{"compound": "gallium zinc oxide (amorphous, 1 Ga per 5 Zn)", "system": "Zn atom (bonded to 4 O; 3.75 Å from the defect) at interstitial H (charge -1; as a hydroxyl; nearest metals Zn at 2.3 Å, Zn at 2.3 Å, Zn at 2.4 Å, Zn at 2.4 Å and Zn at 2.5 Å)", "method": "LAK on r2SCAN geometries", "remark": "such values missed their lab check; a learned potential made the glass; it may ionize in a larger cell; metals trap two of the electrons, and in HSE06 such forms are almost never as stable as charge +1; includes a lasting rearrangement of the glass; the sign means little, as η is near 1", "⁶⁷Zn quadrupole coupling constant (C_Q) [MHz]": 9.1}
{"compound": "amorphous In-Ga-Zn-O (In:Ga:Zn = 1:2:1)", "system": "Zn atom (bonded to 5 O at 1.93 to 2.18 Å), pristine, quenched model 8", "method": "LAK on r2SCAN geometries", "remark": "such values missed their lab check; a learned potential made the glass", "⁶⁷Zn quadrupole coupling constant (C_Q) [MHz]": -17.6}
{"compound": "amorphous In-Ga-Zn oxide (In:Ga:Zn = 2:1:3)", "system": "Zn atom (bonded to 4 O; 3.48 Å from the defect) at an O vacancy (charge 0; the missing O was bonded to 3 In and 1 Zn; nearest metals Zn at 1.9 Å, In at 1.9 Å, In at 2.1 Å, In at 2.3 Å and Ga at 3.3 Å)", "method": "DFT (r2SCAN)", "remark": "such values missed their lab check; a learned potential made the glass", "⁶⁷Zn quadrupole coupling constant (C_Q) [MHz]": 33.7, "EFG asymmetry parameter η": 0.75}
{"compound": "indium zinc oxide (amorphous, 1 In per 2 Zn)", "system": "Zn atom (bonded to 4 O; 3.67 Å from the defect) at an O vacancy holding one H (charge +1; as H on metal; the missing O was bonded to 1 In and 3 Zn; nearest metals Zn at 1.7 Å, Zn at 2.0 Å, Zn at 2.3 Å, In at 2.8 Å and In at 3.1 Å)", "method": "HSE06 on r2SCAN geometries", "remark": "such values missed their lab check; a learned potential made the glass; includes a lasting rearrangement of the glass", "⁶⁷Zn quadrupole coupling constant (C_Q) [MHz]": -14.1}
{"compound": "gallium zinc oxide (amorphous, 2 Ga per 1 Zn)", "system": "Zn atom (bonded to 4 O at 1.93 to 2.31 Å), pristine, quenched model 3", "method": "LAK on r2SCAN geometries", "remark": "such values missed their lab check; a learned potential made the glass", "⁶⁷Zn quadrupole coupling constant (C_Q) [MHz]": 34.6}
{"compound": "indium zinc oxide (amorphous, 1 In per 1 Zn)", "system": "Zn atom (bonded to 4 O; 3.93 Å from the defect) at interstitial H (charge +1; as a hydroxyl; nearest metals In at 2.4 Å, Zn at 2.4 Å, In at 2.7 Å, Zn at 2.7 Å and In at 2.7 Å)", "method": "DFT (r2SCAN)", "remark": "such values missed their lab check; a learned potential made the glass", "⁶⁷Zn quadrupole coupling constant (C_Q) [MHz]": 27.7, "EFG asymmetry parameter η": 0.40}
{"compound": "gallium zinc oxide (amorphous, 5 Ga per 1 Zn)", "system": "Zn atom (bonded to 4 O; 3.73 Å from the defect) at an O vacancy (charge +2; the missing O was bonded to 3 Ga and 1 Zn; nearest metals Ga at 1.9 Å, Ga at 2.3 Å, Zn at 2.5 Å, Ga at 2.8 Å and Ga at 3.0 Å)", "method": "DFT (r2SCAN)", "remark": "such values missed their lab check; a learned potential made the glass; includes a lasting rearrangement of the glass; the sign means little, as η is near 1", "⁶⁷Zn quadrupole coupling constant (C_Q) [MHz]": 11.0, "EFG asymmetry parameter η": 0.95}
{"compound": "amorphous In-Zn oxide (In:Zn = 2:1)", "system": "Zn atom (bonded to 3 O; to 4 O without the defect; 2.14 Å from the defect) at an O vacancy (charge +2; the missing O was bonded to 3 In and 1 Zn; nearest metals Zn at 2.1 Å, In at 2.4 Å, In at 2.5 Å, In at 3.0 Å and Zn at 3.7 Å)", "method": "LAK on r2SCAN geometries", "remark": "such values missed their lab check; a learned potential made the glass; includes a lasting rearrangement of the glass", "⁶⁷Zn quadrupole coupling constant (C_Q) [MHz]": 49.2}
{"compound": "amorphous In-Zn oxide (In:Zn = 1:5)", "system": "Zn atom (bonded to 4 O at 1.96 to 2.01 Å), defect-free, quenched sample 6", "method": "r2SCAN with semicore states", "remark": "such values missed their lab check; a learned potential made the glass", "⁶⁷Zn quadrupole coupling constant (C_Q) [MHz]": 14.7}
{"compound": "gallium zinc oxide (amorphous, 1 Ga per 2 Zn)", "system": "Zn atom (bonded to 4 O at 1.87 to 2.45 Å), pristine, quenched model 5", "method": "LAK on r2SCAN geometries", "remark": "such values missed their lab check; a learned potential made the glass", "⁶⁷Zn quadrupole coupling constant (C_Q) [MHz]": 49.6}
{"compound": "gallium zinc oxide (amorphous, 1 Ga per 1 Zn)", "system": "Zn atom (with a share of the trapped electrons; neighbours O at 1.93 and 2.16 Å; nearest metal Zn at 2.41 Å; 1.53 Å from the defect) at an O vacancy with one H 2.2 Å away (charge -1; as H on metal; the missing O was bonded to 1 Ga and 3 Zn; the metals nearest to the vacant site are Zn at 1.5 Å, Zn at 1.9 Å, Zn at 2.1 Å, Ga at 2.3 Å and Ga at 3.4 Å)", "method": "LAK on r2SCAN geometries", "remark": "such values missed their lab check; a learned potential made the glass; the structure isn't a minimum in HSE06; metals trap two of the electrons", "⁶⁷Zn quadrupole coupling constant (C_Q) [MHz]": -37.6, "EFG asymmetry parameter η": 0.71}
{"compound": "amorphous In-Ga-Zn-O (In:Ga:Zn = 1:3:6)", "system": "Zn atom (bonded to 4 O; to 3 O without the defect; 2.56 Å from the defect) at interstitial H (charge -1; as a hydroxyl; nearest metals Zn at 2.6 Å, Zn at 2.6 Å, Zn at 2.6 Å, Ga at 2.7 Å and Zn at 2.7 Å)", "method": "DFT (r2SCAN)", "remark": "such values missed their lab check; a learned potential made the glass; metals trap two of the electrons, and in HSE06 such forms are almost never as stable as charge +1; includes a lasting rearrangement of the glass", "⁶⁷Zn quadrupole coupling constant (C_Q) [MHz]": 18.4, "EFG asymmetry parameter η": 0.36}
{"compound": "amorphous In-Ga-Zn oxide (In:Ga:Zn = 5:1:3)", "system": "Zn atom (bonded to 5 O; 3.98 Å from the defect) at an O vacancy (charge 0; the missing O was bonded to 2 In and 2 Zn; nearest metals Zn at 1.6 Å, Zn at 1.7 Å, In at 2.0 Å, In at 2.3 Å and Ga at 3.3 Å)", "method": "DFT (r2SCAN)", "remark": "such values missed their lab check; a learned potential made the glass; the structure isn't a minimum in HSE06", "⁶⁷Zn quadrupole coupling constant (C_Q) [MHz]": -20.2, "EFG asymmetry parameter η": 0.79}
{"compound": "amorphous In-Ga-Zn-O (In:Ga:Zn = 3:2:1)", "system": "Zn atom (bonded to 4 O at 1.92 to 2.14 Å), pristine, quenched model 3", "method": "r2SCAN with semicore states", "remark": "such values missed their lab check; a learned potential made the glass", "⁶⁷Zn quadrupole coupling constant (C_Q) [MHz]": 26.0}
{"compound": "non-crystalline InGaZnO4 formed by cooling at 3 kelvin per picosecond", "system": "Zn atom (bonded to 4 O; 2.89 Å from the defect) at an O vacancy with one H 2.9 Å away (charge -1; as H on metal; the missing O was bonded to 3 In; the metals nearest to the vacant site are In at 1.9 Å, In at 1.9 Å, In at 2.0 Å, Zn at 2.9 Å and Ga at 3.5 Å)", "method": "LAK on r2SCAN geometries", "remark": "such values missed their lab check; a learned potential made the glass; metals trap two of the electrons, and in HSE06 such forms are almost never as stable as charge +1; includes a lasting rearrangement of the glass", "⁶⁷Zn quadrupole coupling constant (C_Q) [MHz]": 19.3}
{"compound": "amorphous In-Ga-Zn-O (In:Ga:Zn = 2:1:2)", "system": "Zn atom (bonded to 4 O at 1.90 to 2.04 Å), pristine, quenched model 5", "method": "LAK on r2SCAN geometries", "remark": "such values missed their lab check; a learned potential made the glass", "⁶⁷Zn quadrupole coupling constant (C_Q) [MHz]": 30.5}
{"compound": "amorphous In-Ga-Zn-O (In:Ga:Zn = 1:1:2)", "system": "Zn atom (bonded to 4 O; to 5 O without the defect; 2.65 Å from the defect) at an O vacancy holding one H (charge -1; as H on metal; the missing O was bonded to 2 In and 2 Zn; nearest metals Zn at 1.9 Å, In at 2.1 Å, Zn at 2.7 Å, In at 3.0 Å and Ga at 3.2 Å)", "method": "HSE06 on r2SCAN geometries", "remark": "such values missed their lab check; a learned potential made the glass; metals trap two of the electrons, and in HSE06 such forms are almost never as stable as charge +1", "⁶⁷Zn quadrupole coupling constant (C_Q) [MHz]": 19.4}
{"compound": "amorphous In-Ga-Zn-O (In:Ga:Zn = 3:1:1)", "system": "Zn atom (bonded to 5 O; to 4 O without the defect; 3.97 Å from the defect) at interstitial H (charge -1; as H on metal; nearest metals Zn at 1.6 Å, Ga at 1.8 Å, In at 3.1 Å, In at 3.3 Å and In at 3.3 Å)", "method": "LAK on r2SCAN geometries", "remark": "such values missed their lab check; a learned potential made the glass; usually not the lowest form at this charge", "⁶⁷Zn quadrupole coupling constant (C_Q) [MHz]": 18.6}
{"compound": "amorphous In-Ga-Zn oxide (In:Ga:Zn = 1:4:1)", "system": "Zn atom (bonded to 4 O; 2.87 Å from the defect) at interstitial H (charge -1; as H on metal; nearest metals Zn at 1.8 Å, In at 1.9 Å, Ga at 2.9 Å, Zn at 2.9 Å and In at 3.1 Å)", "method": "HSE06 on r2SCAN geometries", "remark": "such values missed their lab check; a learned potential made the glass; usually not the lowest form at this charge", "⁶⁷Zn quadrupole coupling constant (C_Q) [MHz]": 15.8}
{"compound": "amorphous In-Ga-Zn-O (In:Ga:Zn = 1:3:2)", "system": "Zn atom (bonded to 4 O; 3.52 Å from the defect) at an O vacancy holding one H (charge +1; as H on metal; the missing O was bonded to 2 In and 1 Ga; nearest metals In at 1.9 Å, In at 2.1 Å, Ga at 2.8 Å, Zn at 3.3 Å and Ga at 3.4 Å)", "method": "DFT (r2SCAN)", "remark": "such values missed their lab check; a learned potential made the glass", "⁶⁷Zn quadrupole coupling constant (C_Q) [MHz]": 23.7, "EFG asymmetry parameter η": 0.29}
{"compound": "indium zinc oxide (amorphous, 1 In per 3 Zn)", "system": "Zn atom (bonded to 5 O; 3.41 Å from the defect) at an O vacancy with one H 3.9 Å away (charge -1; as H on metal; the missing O was bonded to 1 In and 3 Zn; the metals nearest to the vacant site are Zn at 1.5 Å, Zn at 1.7 Å, Zn at 1.8 Å, Zn at 2.6 Å and Zn at 2.9 Å)", "method": "DFT (r2SCAN)", "remark": "such values missed their lab check; a learned potential made the glass; metals trap two of the electrons, and in HSE06 such forms are almost never as stable as charge +1", "⁶⁷Zn quadrupole coupling constant (C_Q) [MHz]": 9.9, "EFG asymmetry parameter η": 0.74}